Crystal & Symmetry & Case & Theory & Remark & Result \\
\hline
wurtzite Al0.67Sc0.33N with B on 8.33% of the cation sites & - & (0001) film at +1% biaxial strain, one quasi-random Al28Sc16B4N48 cell & r2SCAN+rVV10 & the same calculation in HSE06 missed its lab check & calculated band-gap energy (counting any defect levels) 2.69 eV \\
gaseous WF3⁺ & - & singlet, cation of: tungsten trifluoride & ωB97X-D3(BJ) & a ground state's spin is unsure & zero point energy (ZPE) 0.165 eV \\
gas-phase reaction N2O → N2 + O & - & - & ωB97M-V//PBE0-D3(BJ) & not checked against measurements & molar enthalpy of reaction at 298 K 162.6 kJ mol⁻¹ \\
α-cristobalite SiO2(101) with 4.9 single silanols per nm² & - & reaction O-SiH2(NEt2)* → O-SiH3* + EtN=CHMe (β-hydride elimination; following O-H* + SiH2(NEt2)2 → O-SiH2(NEt2)* + HNEt2; the grafted Si is bonded to one O of the surface), 1.63 nm² cell & transition-state theory on RPBE//r2SCAN+rVV10 & not checked against measurements; a lower path may exist & common logarithm of the reaction rate constant over the barrier (s⁻¹) at T = 100 °C -20.7; common logarithm of the reaction rate constant over the barrier (s⁻¹) at T = 200 °C -13.7; common logarithm of the reaction rate constant over the barrier (s⁻¹) at T = 300 °C -9.1; common logarithm of the reaction rate constant over the barrier (s⁻¹) at T = 400 °C -5.8 \\
cubic RuAl & No. 221 & jump of one matrix ruthenium atom into an adjacent vacant ruthenium site, jump vector (1, 0, 0) in fractional coordinates, jump length 2.98 Å & r²SCAN & not checked against measurements & migration barrier 2.03 eV \\
non-crystalline In–Ga–Zn oxide with [In]:[Ga]:[Zn] = 3:1:1 & - & O atom (of a hydroxyl; neighbours In at 2.14 Å (which has 6 O), In at 2.34 Å (6 O), In at 2.43 Å (5 O); H at 0.969 Å; 0.97 Å from the defect) at interstitial H (charge +1; as a hydroxyl; nearest metals In at 2.5 Å, In at 2.8 Å, In at 2.9 Å, In at 3.1 Å and In at 3.1 Å), spectrum broadened by 1 eV, photon energies calibrated using the experimental ZnO peak & LAK with a full core hole on r2SCAN geometries & such values missed their lab check; a learned potential made the glass & onset energy of the oxygen K-edge NEXAFS spectrum at the 0.25 Mb level 533.10 eV; centroid energy of the O K-edge absorption spectrum between 528 and 548 eV 539.22 eV; O K-edge XAS peak position (1st of 3 peaks) 535.1 eV; E_peak (O K-edge XAS, 2nd of 3 peaks) 541.0 eV; oxygen K-edge NEXAFS peak position (3rd peak out of 3) 547.5 eV \\
the reaction CH3C(CH2)CH3* → CH3C(CH2)CH2* + H* on Mo(321) & - & - & harmonic transition-state theory on optB88-vdW//rev-vdW-DF2 & the same calculation in rev-vdW-DF2 missed its lab check on barriers & log10(kf/s⁻¹) at 200 °C 10.2; log10(kf/s⁻¹) at 300 °C 10.6; log10(kf/s⁻¹) at 400 °C 10.9; log10 of the reverse reaction rate per site in s⁻¹ at unit coverages and 300 °C 2.4; log10 γ at 300 °C, γ = reaction probability per gas-surface collision 0.0 \\
ZnO (wurtzite, P6_3mc) & - & (0001) film, -3% epitaxial strain & r²SCAN & the same calculation in r2SCAN+rVV10 missed its lab check & εxx^∞ (x ⊥ c) 4.30; electronic dielectric constant along [0001] 4.54 \\
NH2/NH-terminated amorphous Si3N4 (4.3 NH2/nm², 4.3 NH/nm²) & - & reaction nPrCOOH → C4H7O2* + H* (by O-H scission, opening one of the surface's Si-N bonds; nPrCOOH = butanoic acid), 1.16 nm² supercell & r2SCAN+rVV10 & its edge-sharing tetrahedra may be unusually reactive; one patch of a glass that a learned potential made; the slab has a lower form & final-state (FS) bond length of the new H–N bond 1.01 Å; final-state (FS) bond length of the new O–Si bond 1.70 Å \\
a free-standing (011) film of 12 cation layers cut from polar orthorhombic (Pca21) ZrO2 & - & polar axis c, with 3 H2O taken up on each face and 1 × (H⁺ taken off on the positive face and H⁺ added on the negative face) per 38 Å² cell & r2SCAN+rVV10 & not checked against measurements; sensitive to the arrangement of H; the k-mesh can miss a band edge & electron affinity χ of the positively poled surface, referenced to the bulk conduction band minimum 2.18 eV; bulk-based EA of the negatively polarized surface 1.67 eV \\
the hcp Ru(0001) / bcc Mo(110) junction & - & listed from the bottom up, matched at 15:14 surface cells, strained by up to 1.4%, each crystal's close-packed rows turned from the last one's by 11° & LAK + Landauer transport & the same calculation in r2SCAN missed its lab check; an idealized interface & ASR (area-specific resistance) 0.862 fΩ m²; R̄ (incident from bottom Ru) 62.7 %; electron reflection coefficient R (mean), top Mo side incidence 45.1 %; area-normalized Landauer conductance 0.6253 ×10¹⁵ S/m² \\
SiH3 adsorbed on the hydroxylated anatase TiO2 (001) surface (4.7 terminal OH nm⁻²) & - & molecularly adsorbed at 0.78 per nm² & HSE06-D3//r2SCAN+rVV10 & not checked against measurements; the program warned about an electronic state; a self-trapped state could be lower; the gap nearly closes, so it's sensitive to the cell and method; the real surface's reconstruction is left out; a bond of the surface opens & adsorption energy, defined as E(adsorbate/surface) − E(surface) − E(free adsorbate) -2.47 eV \\
the Σ75 (7-51)[11-2] symmetric tilt grain boundary in rock-salt MgO & - & - & r²SCAN & not checked against measurements & work of separation per unit area 1.94 J m⁻² \\
wurtzite-type ZnO with lithium substituted on 25% and boron on 25% of the cation sites & - & relaxed lattice parameters and positions (zero stress), one Zn24Li12B12O48 SQS, no configurational averaging & DFT-LDA & not checked against measurements & static dielectric constant perpendicular to c at fixed strain 8.35; ε33^S (static) 10.85 \\
Ru(0001), with a quarter layer of O in hcp hollows (2×2) & - & F atom (bonded to B; one of 2 alike) of intact adsorbed BF3, coverage 0.99 per nm² & PBEsol ΔSCF on r2SCAN+rVV10 geometries & not checked against measurements & ΔBE(F 1s) vs. F bonded to B in BF3(g) (adsorbate-free surface work function Φ added) -4.25 eV \\
Al(N(CH3)2)2(CH3O) adsorbed on Al-terminated Al3Ta(110) & - & - & rev-vdW-DF2 & this method missed its lab check & energy of adsorption (negative = exothermic) -3.42 eV; formation energy relative to Al(s), CH4(g), NH3(g), H2O(g) and H2(g) 0.33 eV \\
Si(100)-2×1 with each dimer capped by one NH2 and one H and all NH2 aligned along one side of the row & - & etch step (*Si)2(*SiH)Si(NH2) + H2O(g) + H2O(g) → (*Si)(*SiH)Si(NH2)(OH) + *SiH + H2O(g) (H2O breaking the Si-Si back bond, with a second H2O as the proton's relay), 1.18 nm² surface cell & transition-state theory on HSE06-D3(BJ)//r2SCAN+rVV10 with a ωB97M-V cluster correction & r2SCAN+rVV10 missed its lab check on barriers & log10(k/s⁻¹) for barrier crossing from the adsorbed state at 25 °C -19.6; log10(k/s⁻¹) for barrier crossing from the adsorbed state at 250 °C -6.4; log10(k/s⁻¹) for barrier crossing from the adsorbed state at 600 °C 0.6 \\
monoclinic polymorph of HfO2 (space group P21/c) & - & film constrained in plane to the (101) net of the polar phase, biaxially strained by +3%, in its own energetically favored orientation & r²SCAN & not checked against measurements & mean strain-clamped static permittivity, electronic plus ionic 17.7; static permittivity normal to the film (at fixed strain, with its long axis at about 45° to the film's normal, its twofold axis in the film's plane and the normal within its obtuse angle) 19.3; mean electronic dielectric constant 4.66; smallest principal value of εr^S (static) 14.6; second-largest principal static permittivity at constant strain 18.3; highest principal static k value at fixed strain 20.3 \\
fluorinated β-Ga2O3(010) with 11.6 F/nm² & - & reaction GaCl3* → Ga vacancy + GaCl3(g) at a top Ga atom (originally bonded to 3 F and 2 O), 1.37 nm² surface cell & HSE06-D3(BJ)//r2SCAN+rVV10 & not checked against measurements; a state may be metastable; the surface is metastable, as it has a lower form & energy required for desorption of the etch product 3.44 eV \\
carbon-doped oxide (SiCOH) with two CH3 for every three Si (amorphous Si27C18O45H54 model) & - & reaction Si-O + H2S → Si-SH + H-O of one molecule with one Si-O bond, in the reaction product, for a 1.63 Å bond chosen as representative, where the Si under attack was bound to 3 O and 1 C and the departing O to 2 Si at 148° to the bond & r2SCAN+rVV10 & the glass is a bond-switching model & q_Bader(attacked Si) 3.02 e; Bader charge on the leaving O atom -1.49 e; QTAIM charge of the molecule's S atom -0.69 e; QTAIM charge of the transferred H atom 0.67 e \\
gaseous SeH(OMe)⁺ & - & doublet, cation of: hydrido(methoxo)selenium & ωB97X-D3(BJ) & - & zero point energy (ZPE) 1.363 eV; min. harmonic vib. freq. 35 cm^-1; highest harmonic vibrational frequency 3209 cm^-1 \\
SrCu & P63/mmc & r2SCAN structure & r2SCAN+SOC + Boltzmann transport with a constant relaxation time & the same calculation in r2SCAN missed its lab check on Hall coefficients for a constant mean free path; without dispersion, so weakly bound layers or chains may lie too far apart & ordinary RH (B ∥ a, B → 0, 295 K) -3.51 ×10⁻¹⁰ m³/C; ordinary weak-field Hall coefficient at 295 K with the field along the c axis (negative for electron-like carriers) 3.73 ×10⁻¹⁰ m³/C; low-field ordinary Hall constant at 295 K, averaged over field directions (positive if hole-like) -1.09 ×10⁻¹⁰ m³/C \\
hexafluoroacetylacetone (enol) adsorbed on Si0.5Ge0.5(100), with OH on each dimer's Si and H on its Ge, on alternate sides of the row & - & molecularly adsorbed at 0.82 per nm² & rev-vdW-DF2//r2SCAN+rVV10 & not checked against measurements; one random arrangement of the alloy; at best metastable, as a reacted form is lower in r2SCAN+rVV10 & adsorption energy, defined as E(adsorbate/surface) − E(surface) − E(free adsorbate) -0.56 eV \\
cyclo[C(CH2)CCHCHCH] adsorbed on Sc/Si-terminated ScSi(010) (axes c < a < b) & - & - & RPBE//rev-vdW-DF2 & the same calculation in rev-vdW-DF2 missed its lab check & reaction energy of formation from gaseous CH4 and gaseous H2 7.34 eV \\
NiCl2(10-14) & - & reaction Ni* + Cl* + Htfac(g) → Ni(tfac)* + HCl(g) (tfac = trifluoroacetylacetonate) at a top Ni atom (originally bonded to 5 Cl), 1.44 nm² surface cell & r2SCAN+rVV10 & not checked against measurements & ΔE_rxn for the ligand-uptake step 0.19 eV \\
antiphase boundary on (0 1 1) with displacement vector 1/2[1 0 0] in fluorite NiSi2 & - & - & r2SCAN + Landauer transport & this method missed its lab check on pure metals' clean boundaries & ASR (area-specific resistance) 0.855 fΩ m²; average probability of electron reflection 31.6 %; area-normalized Landauer conductance 0.3693 ×10¹⁵ S/m² \\
Si + Ir system (two neutral atoms in free space) & - & lowest-energy state found, with respect to the isolated atoms & scalar-relativistic MP2 & not checked against measurements & potential energy of interaction with the atoms 0.5 Å apart 1536.6 eV; potential energy of interaction with the atoms 0.6 Å apart 846.6 eV; potential energy of interaction with the atoms 0.7 Å apart 499.8 eV; potential energy of interaction with the atoms 0.8 Å apart 306.4 eV \\
aqueous conversion of [Al(HO2)3(H2O)3] (octahedral, singlet, ligand bound by 3 O, protonated at O ×3) to [Al(HO2)2(H2O2)(OH)(H2O)2] (octahedral, singlet, ligand bound by 2 O and 1 OH, protonated at O ×3 and coordinated O) & - & balanced by liquid water; ligand, in any protonation state: peroxide & ωB97M-V/SMD//B3LYP-D4 with no outer waters & not checked against measurements & standard-state Gibbs free energy change (25 °C) 3.2 kJ mol⁻¹ \\
an isolated pair of neutral Ar and Pt atoms & - & lowest electronic state found, head-on collision, by centre-of-mass energy & scalar-relativistic LDA & not checked against measurements; lacks spin-orbit coupling, which matters here & r_min at 1 eV 1.830 Å; r_min at 3 eV 1.715 Å; r_min at 10 eV 1.536 Å; r_min at 30 eV 1.325 Å; r_min at 100 eV 1.069 Å \\
short-circuited W(110)/Pca2_1-Hf0.5Zr0.5O2(001)/W(110) heterostructure & - & 8 cation planes thick, ordered alloy, bcc W strained to fit the film, abrupt single-domain model, polarization counted from cubic fluorite, with 1/2 O removed and 1/2 F added for each outermost cation at its top interface, polarized away from the top interface, planes counted from the interface that the polarization points away from & r2SCAN+rVV10 & not checked against measurements & out-of-plane polar displacement of cations relative to anions in cation layer 2 0.31 Å; out-of-plane polar displacement of cations relative to anions in cation layer 3 0.32 Å; out-of-plane polar displacement of cations relative to anions in cation layer 4 0.32 Å; out-of-plane polar displacement of cations relative to anions in cation layer 5 0.32 Å; out-of-plane polar displacement of cations relative to anions in cation layer 6 0.33 Å; out-of-plane polar displacement of cations relative to anions in cation layer 7 0.33 Å \\
amorphous InGaZnO4 of low density (5.24 g/cm³) & - & O atom (neighbours Ga at 1.88 Å (which has 4 O), Ga at 1.92 Å (5 O), In at 2.11 Å (4 O); 3.41 Å from the defect) at an O vacancy (charge 0; the missing O was bonded to 2 In and 2 Zn; nearest metals In at 1.8 Å, In at 2.2 Å, Zn at 2.5 Å and Zn at 2.6 Å) & LAK with a full core hole on r2SCAN geometries & such values missed their lab check; a learned potential made the glass & ΔE_onset (O K-edge XAS, relative to the same atom without the defect) 0.03 eV; O K-edge absorption centroid shift relative to the same atom without the defect 0.50 eV \\
polar o-Hf0.5Zr0.5O2 with 12.5% of the cations replaced by Ga and 3.12% of the O sites left vacant as compensation & - & stress-free, one Hf14Zr14Ga4O62 SQS, homogeneous ferroelectric reversal along the tetragonal-mediated path & r2SCAN+rVV10 & not checked against measurements; the tetragonal structure is distorted; the reversed state isn't stable & barrier to reach the tetragonal phase 13.0 meV per formula unit \\